r²SCAN with half a core hole gives the mean spectrum of 8 random O atoms in amorphous Ga-Zn oxide (Ga:Zn = 1:5) (defect-free, quenched sample 5, 1 eV broadening, energy scale calibrated to ZnO's measured peak) (remark: such values missed their lab check; a learned potential made the glass) an onset of the O K-edge absorption (where the cross-section reaches 0.25 Mb) of 532.21 eV, a centroid of the O K-edge absorption (over 528 to 548 eV) of 538.99 eV, a peak energy of the O K-edge absorption (1st of 2 peaks) of 535.3 eV and a peak energy of the O K-edge absorption (2nd of 2 peaks) of 537.6 eV.
ωB97M-V/SMD//B3LYP-D4 predicts that the aqueous oxidation of the Si-B bond of SiF3-BH3⁻ (a cluster model of boron-doped silicon) by peracetic acid (3 additional explicit water molecules, 1 M etchant, stepwise oxidation) (remark: this method missed its lab check) has a Gibbs energy barrier at 25 °C (largest rise from the reactants or any minimum reached first) of 116.4 kJ/mol, a log10 of the Eyring rate per bond in s⁻¹ (25 °C, 1 mol/L of etchant) of -7.6 and a log10 of the second-order Eyring rate constant per bond in L mol⁻¹ s⁻¹ (25 °C, dilute limit) of -7.6.
rev-vdW-DF2//r²SCAN+rVV10 gives the reaction Ti(NMe2)4 → Ti(NMe2)3* + NMe2* (dissociative adsorption) on bare Si(100)-p(2×2), buckled-dimer reconstruction (A = 1.18 nm² per surface cell) (remark: r2SCAN+rVV10 missed its lab check on barriers; a lower path may exist; crowded by its periodic images) an activation barrier (from the adsorbed state) of 0.31 eV.
r2SCAN meta-GGA predicts that an O atom (bonded to 1 In, 1 Ga and 2 Zn; 2.89 Å from the defect) at an O vacancy (charge +2; the missing O was bonded to 2 In and 2 Zn; nearest metals Zn at 2.2 Å, In at 2.2 Å, Zn at 2.6 Å, In at 2.6 Å and Ga at 3.3 Å) in amorphous mixed oxide of indium, gallium and zinc in the atomic proportions 5:1:6 (remark: such values missed their lab check; a learned potential made the glass) has a quadrupole coupling C_Q of ¹⁷O of -3.24 MHz and a field-gradient asymmetry η of 0.69.